Computed values

Mg1 Se3 Zn2 (Cc, no. 9)
functional: AMSET without the carriers' screening of phonons (r2SCAN's bands fitted to HSE06's, with spin-orbit coupling)
mobility of electrons at 900 K by AMSET: 62 cm²/(V s)
peak power factor with electrons at 900 K by AMSET: 4.6 μW/(cm K²)
Seebeck coefficient with 10¹⁹ electrons per cm³ at 900 K by AMSET: -218 μV/K
peak figure of merit with electrons at 900 K for an assumed lattice: 0.32
mobility of electrons at 900 K by AMSET along the second-best axis: 60 cm²/(V s)
rate at which polar phonons scatter electrons in the pure crystal at 900 K: 144.1 per ps

ordered Hf0.5Zr0.5O2 (P21, no. 4)
functional: r²SCAN
lattice thermal conductivity along a at 300 K by the Boltzmann equation in r2SCAN: 8.54 W/(m K)
lattice thermal conductivity along b at 300 K by the Boltzmann equation in r2SCAN: 10.10 W/(m K)
lattice thermal conductivity along c at 300 K by the Boltzmann equation in r2SCAN: 7.81 W/(m K)
free path beyond which half of the heat is carried at 300 K by the Boltzmann equation in r2SCAN: 47.1 nm
mean lattice thermal conductivity with one isotope of each element at 300 K by the Boltzmann equation in r2SCAN: 8.86 W/(m K)
share of the heat-carrying phonons' scattering that is by four-phonon collisions at 300 K by the Boltzmann equation in r2SCAN: 3.0 %

Ca1 F6 Ir1 (R-3, no. 148)
functional: r²SCAN
formation energy: -2.65 eV/atom

Al1 V4 W3 (Im-3m, no. 229)
functional: r²SCAN
volume: 14.3 Å³/atom

Ge1 In1 O3 (P-31m, no. 162)
functional: a learned potential, harmonic, on a structure that the potential relaxed and DFT didn't
lowest optical phonon at Γ (negative if imaginary) by a learned potential: 130 cm⁻¹
highest phonon at Γ without the LO shift by a learned potential: 770 cm⁻¹
lowest phonon among the waves that double the cell (negative if imaginary) by a learned potential: 32 cm⁻¹
most imaginary phonon (negative, or 0 if there is none) by a learned potential: 0 cm⁻¹
top of the phonon spectrum by a learned potential: 785 cm⁻¹
mean phonon frequency by a learned potential: 398 cm⁻¹

dichromium pentafluoride(100) (C2/c, no. 15)
functional: r2SCAN+rVV10
surface energy: 0.57 J/m2

As1 Cu1 In2 Te2 (I-4m2, no. 119)
functional: Boltzmann equation in r2SCAN+rVV10
share of the lattice thermal conductivity that is tunnelling between modes at 300 K by the Boltzmann equation in r2SCAN: 0.90 %
ratio of the best direction's lattice thermal conductivity to the worst's at 300 K by the Boltzmann equation in r2SCAN: 1.50
lattice thermal conductivity in its worst direction at 300 K by the Boltzmann equation in r2SCAN: 6.48 W/(m K)
mean width of the phonons, as a share of their frequency, at 300 K by the Boltzmann equation in r2SCAN: 1.36 %
mean lattice thermal conductivity at 300 K by the Boltzmann equation in r2SCAN: 8.65 W/(m K)

Li1 Na3 O5 W1 (P-1, no. 2)
functional: r²SCAN
bulk modulus: 68 GPa

ScTe (P63/mmc), (10-11) surface
functional: r²SCAN
surface energy: 0.65 J/m2

Magnéli phase V6O11
functional: HSE06
calculated band gap: 0.00 eV

AuS (C2/m)
functional: optB86b-vdW
calculated band gap: 0.00 eV

Fe1 O5 Sb1 Sr1 (C2/c, no. 15)
functional: r2SCAN+U
largest atomic moment: 3.79 μB
magnetisation: 0.00 T
lead of parallel spins over the best other order: -18 meV per magnetic atom